First-principles data

GGA-PBEsol run on ordered BeHgSe₁.₅S₀.₅ in Pm (remark: doubtful) finished: ⟨ε∞⟩ = 8.706, polarization-averaged long-wavelength refractive index = 2.950
GGA-PBEsol run on Zn₂CaSr₃N₃Cl₃ in Cm finished: ⟨ε∞⟩ = 5.202, polarization-averaged long-wavelength refractive index = 2.281